Simulation summary

1. Y3GeN2 (space group P63/mmc): DFT-r2SCAN plasma frequency 3.41 eV, rms Fermi velocity 6.70 ×10⁵ m/s, resistivity times mean free path 29.7 ×10⁻¹⁶ Ω m², lowest plasma frequency 1.31 eV, highest plasma frequency 4.07 eV, resistivity times mean free path along best axis 21.1 ×10⁻¹⁶ Ω m²
2. YCu3Ga2 (space group Cmmm): DFT-r2SCAN plasma frequency 5.78 eV, rms Fermi velocity 7.69 ×10⁵ m/s, resistivity times mean free path 11.8 ×10⁻¹⁶ Ω m², lowest plasma frequency 5.58 eV, highest plasma frequency 5.97 eV, resistivity times mean free path along best axis 11.5 ×10⁻¹⁶ Ω m²
3. Y4Ni2InGe4 (space group C2/m): DFT-r2SCAN plasma frequency 2.50 eV, rms Fermi velocity 3.98 ×10⁵ m/s, resistivity times mean free path 33.2 ×10⁻¹⁶ Ω m², lowest plasma frequency 2.08 eV, highest plasma frequency 2.91 eV, resistivity times mean free path along best axis 25.6 ×10⁻¹⁶ Ω m²
4. Ta2IrSi2 (space group C2/m): DFT-r2SCAN plasma frequency 2.60 eV, rms Fermi velocity 3.80 ×10⁵ m/s, resistivity times mean free path 29.6 ×10⁻¹⁶ Ω m², lowest plasma frequency 2.41 eV, highest plasma frequency 2.77 eV, resistivity times mean free path along best axis 26.7 ×10⁻¹⁶ Ω m²
5. NiPd3Zn (space group C2/c): DFT-r2SCAN plasma frequency 4.71 eV, rms Fermi velocity 3.92 ×10⁵ m/s, resistivity times mean free path 12.6 ×10⁻¹⁶ Ω m², lowest plasma frequency 4.03 eV, highest plasma frequency 5.08 eV, resistivity times mean free path along best axis 11.4 ×10⁻¹⁶ Ω m²
6. Ca2Pt4Al3Si (space group P-4m2): DFT-r2SCAN plasma frequency 3.88 eV, rms Fermi velocity 4.95 ×10⁵ m/s, resistivity times mean free path 17.0 ×10⁻¹⁶ Ω m², lowest plasma frequency 2.83 eV, highest plasma frequency 4.31 eV, resistivity times mean free path along best axis 13.8 ×10⁻¹⁶ Ω m²
7. Ca2NiC2 (space group C2/c): DFT-r2SCAN plasma frequency 2.98 eV, rms Fermi velocity 3.39 ×10⁵ m/s, resistivity times mean free path 22.4 ×10⁻¹⁶ Ω m², lowest plasma frequency 1.65 eV, highest plasma frequency 4.56 eV, resistivity times mean free path along best axis 10.3 ×10⁻¹⁶ Ω m²
8. Sr2As3 (space group Pnna): r2SCAN+rVV10 plasma frequency 3.06 eV, rms Fermi velocity 6.24 ×10⁵ m/s, resistivity times mean free path 34.0 ×10⁻¹⁶ Ω m², lowest plasma frequency 0.88 eV, highest plasma frequency 3.73 eV, resistivity times mean free path along best axis 23.5 ×10⁻¹⁶ Ω m²
9. ZrTi3As2P2 (space group P3m1): DFT-r2SCAN plasma frequency 2.60 eV, rms Fermi velocity 3.49 ×10⁵ m/s, resistivity times mean free path 27.3 ×10⁻¹⁶ Ω m², lowest plasma frequency 1.95 eV, highest plasma frequency 2.86 eV, resistivity times mean free path along best axis 23.3 ×10⁻¹⁶ Ω m²
10. Pd6Au3Zn (space group P21/m): DFT-r2SCAN plasma frequency 4.43 eV, rms Fermi velocity 4.18 ×10⁵ m/s, resistivity times mean free path 12.6 ×10⁻¹⁶ Ω m², lowest plasma frequency 3.80 eV, highest plasma frequency 4.79 eV, resistivity times mean free path along best axis 10.2 ×10⁻¹⁶ Ω m²
11. Hf2Co3Zn2 (space group C2/m): DFT-r2SCAN plasma frequency 3.11 eV, rms Fermi velocity 4.67 ×10⁵ m/s, resistivity times mean free path 27.3 ×10⁻¹⁶ Ω m², lowest plasma frequency 2.85 eV, highest plasma frequency 3.39 eV, resistivity times mean free path along best axis 24.3 ×10⁻¹⁶ Ω m²
12. NiSe2 (space group P-3m1): r2SCAN+rVV10 plasma frequency 4.41 eV, rms Fermi velocity 5.66 ×10⁵ m/s, resistivity times mean free path 15.0 ×10⁻¹⁶ Ω m², lowest plasma frequency 4.32 eV, highest plasma frequency 4.46 eV, resistivity times mean free path along best axis 15.0 ×10⁻¹⁶ Ω m²
13. Sr2Cu2Ga3 (space group C2/m): DFT-r2SCAN plasma frequency 3.89 eV, rms Fermi velocity 6.12 ×10⁵ m/s, resistivity times mean free path 21.9 ×10⁻¹⁶ Ω m², lowest plasma frequency 1.98 eV, highest plasma frequency 4.68 eV, resistivity times mean free path along best axis 15.5 ×10⁻¹⁶ Ω m²
14. Sr11Zn4In9 (space group Cmmm): DFT-r2SCAN plasma frequency 3.32 eV, rms Fermi velocity 5.25 ×10⁵ m/s, resistivity times mean free path 25.2 ×10⁻¹⁶ Ω m², lowest plasma frequency 1.93 eV, highest plasma frequency 4.90 eV, resistivity times mean free path along best axis 12.5 ×10⁻¹⁶ Ω m²
15. SrCaY2In4 (space group R-3m): DFT-r2SCAN plasma frequency 4.64 eV, rms Fermi velocity 6.96 ×10⁵ m/s, resistivity times mean free path 16.6 ×10⁻¹⁶ Ω m², lowest plasma frequency 4.62 eV, highest plasma frequency 4.64 eV, resistivity times mean free path along best axis 16.6 ×10⁻¹⁶ Ω m²
16. CaMgGe2 (space group Pnma): DFT-r2SCAN plasma frequency 3.13 eV, rms Fermi velocity 4.22 ×10⁵ m/s, resistivity times mean free path 22.9 ×10⁻¹⁶ Ω m², lowest plasma frequency 1.87 eV, highest plasma frequency 4.10 eV, resistivity times mean free path along best axis 13.8 ×10⁻¹⁶ Ω m²
17. FeCo5 (space group P4/mmm): DFT-r2SCAN plasma frequency 7.18 eV, rms Fermi velocity 5.95 ×10⁵ m/s, resistivity times mean free path 7.32 ×10⁻¹⁶ Ω m², lowest plasma frequency 6.72 eV, highest plasma frequency 7.40 eV, resistivity times mean free path along best axis 6.40 ×10⁻¹⁶ Ω m²
18. TiNb2Mo (space group P4/mmm): DFT-r2SCAN plasma frequency 5.24 eV, rms Fermi velocity 3.80 ×10⁵ m/s, resistivity times mean free path 7.43 ×10⁻¹⁶ Ω m², lowest plasma frequency 4.13 eV, highest plasma frequency 5.72 eV, resistivity times mean free path along best axis 6.26 ×10⁻¹⁶ Ω m²
19. VSbTe4 (space group C2/m): r2SCAN+rVV10 plasma frequency 2.55 eV, rms Fermi velocity 4.51 ×10⁵ m/s, resistivity times mean free path 37.9 ×10⁻¹⁶ Ω m², lowest plasma frequency 1.72 eV, highest plasma frequency 3.33 eV, resistivity times mean free path along best axis 24.8 ×10⁻¹⁶ Ω m²
20. V4GaAl (space group Cmmm): DFT-r2SCAN plasma frequency 2.62 eV, rms Fermi velocity 2.10 ×10⁵ m/s, resistivity times mean free path 16.0 ×10⁻¹⁶ Ω m², lowest plasma frequency 1.22 eV, highest plasma frequency 3.57 eV, resistivity times mean free path along best axis 8.69 ×10⁻¹⁶ Ω m²
21. Ba2Mg4In3Ga (space group P-4m2): DFT-r2SCAN plasma frequency 4.43 eV, rms Fermi velocity 6.21 ×10⁵ m/s, resistivity times mean free path 16.2 ×10⁻¹⁶ Ω m², lowest plasma frequency 3.82 eV, highest plasma frequency 4.70 eV, resistivity times mean free path along best axis 14.4 ×10⁻¹⁶ Ω m²
22. SrIrAgGe (space group P4/nmm): DFT-r2SCAN plasma frequency 4.19 eV, rms Fermi velocity 5.90 ×10⁵ m/s, resistivity times mean free path 19.1 ×10⁻¹⁶ Ω m², lowest plasma frequency 3.03 eV, highest plasma frequency 4.67 eV, resistivity times mean free path along best axis 16.6 ×10⁻¹⁶ Ω m²
23. SrPd6Ge4 (space group P-6m2): DFT-r2SCAN plasma frequency 3.64 eV, rms Fermi velocity 4.94 ×10⁵ m/s, resistivity times mean free path 20.0 ×10⁻¹⁶ Ω m², lowest plasma frequency 3.33 eV, highest plasma frequency 4.19 eV, resistivity times mean free path along best axis 15.5 ×10⁻¹⁶ Ω m²
24. Pt6CuIn (space group P4/mmm): DFT-r2SCAN plasma frequency 5.65 eV, rms Fermi velocity 4.34 ×10⁵ m/s, resistivity times mean free path 7.28 ×10⁻¹⁶ Ω m², lowest plasma frequency 5.64 eV, highest plasma frequency 5.67 eV, resistivity times mean free path along best axis 7.26 ×10⁻¹⁶ Ω m²
25. Co7Ir3 (space group C2/m): DFT-r2SCAN plasma frequency 5.29 eV, rms Fermi velocity 4.01 ×10⁵ m/s, resistivity times mean free path 8.20 ×10⁻¹⁶ Ω m², lowest plasma frequency 4.84 eV, highest plasma frequency 5.71 eV, resistivity times mean free path along best axis 6.94 ×10⁻¹⁶ Ω m²
26. Sc6Sb5As (space group C2/m): DFT-r2SCAN plasma frequency 2.62 eV, rms Fermi velocity 6.71 ×10⁵ m/s, resistivity times mean free path 49.1 ×10⁻¹⁶ Ω m², lowest plasma frequency 2.56 eV, highest plasma frequency 2.66 eV, resistivity times mean free path along best axis 47.6 ×10⁻¹⁶ Ω m²
27. Y3As2Se (space group Immm): DFT-r2SCAN plasma frequency 4.14 eV, rms Fermi velocity 7.89 ×10⁵ m/s, resistivity times mean free path 23.3 ×10⁻¹⁶ Ω m², lowest plasma frequency 3.79 eV, highest plasma frequency 4.41 eV, resistivity times mean free path along best axis 21.2 ×10⁻¹⁶ Ω m²
28. Ti2WAl (space group Fm-3m): DFT-r2SCAN plasma frequency 3.57 eV, rms Fermi velocity 3.14 ×10⁵ m/s, resistivity times mean free path 13.1 ×10⁻¹⁶ Ω m²
29. MgTi2In4 (space group I4/mmm): DFT-r2SCAN plasma frequency 3.68 eV, rms Fermi velocity 5.73 ×10⁵ m/s, resistivity times mean free path 22.2 ×10⁻¹⁶ Ω m², lowest plasma frequency 3.45 eV, highest plasma frequency 4.11 eV, resistivity times mean free path along best axis 19.0 ×10⁻¹⁶ Ω m²
30. Pd2Pt4Bi (space group C2/m): DFT-r2SCAN plasma frequency 3.73 eV, rms Fermi velocity 3.24 ×10⁵ m/s, resistivity times mean free path 12.9 ×10⁻¹⁶ Ω m², lowest plasma frequency 3.24 eV, highest plasma frequency 4.14 eV, resistivity times mean free path along best axis 10.2 ×10⁻¹⁶ Ω m²
31. Sc3P2Se (space group P-3m1): DFT-r2SCAN plasma frequency 3.72 eV, rms Fermi velocity 6.59 ×10⁵ m/s, resistivity times mean free path 23.8 ×10⁻¹⁶ Ω m², lowest plasma frequency 2.44 eV, highest plasma frequency 4.22 eV, resistivity times mean free path along best axis 18.7 ×10⁻¹⁶ Ω m²
32. W2MoAl4Ge2 (space group C2): DFT-r2SCAN plasma frequency 2.68 eV, rms Fermi velocity 3.83 ×10⁵ m/s, resistivity times mean free path 29.2 ×10⁻¹⁶ Ω m², lowest plasma frequency 2.14 eV, highest plasma frequency 3.25 eV, resistivity times mean free path along best axis 20.9 ×10⁻¹⁶ Ω m²